Calculated properties

Task: estimate the DFT (r2SCAN) result for Ga2CuLaAg in I-4m2 (using the MgLaCuGa2 cell parameters).
Answer: DOS near EF (about ±0.2 eV) 0.685 states/eV per atom, direction-averaged Drude plasma frequency 5.003 eV, in-plane Drude plasma frequency 4.817 eV, c-axis Drude plasma frequency 5.355 eV, direction-averaged resistivity scaling figure of merit (ρ0λ) 12.50 10⁻¹⁶ Ω m² and ρλ perpendicular to the c-axis 13.15 10⁻¹⁶ Ω m²

Q: What does HSE12s give for VS in Cm (remark: doubtful: a missing or small moment may come from starting with too little spin, or none)?
A: The DOS near EF (about ±0.2 eV) is 0.207 states/eV per atom and the average vF is 2.272 10⁵ m/s.

Q: What does DFT (LDA) give for Y3Al in Pm-3m?
A: The DOS near EF (about ±0.2 eV) is 1.172 states/eV per atom and the average vF is 3.058 10⁵ m/s.

Task: estimate the rMS-RPBEl result for ZnTi3C in P63/mmc.
Answer: DOS near EF (about ±0.2 eV) 0.749 states/eV per atom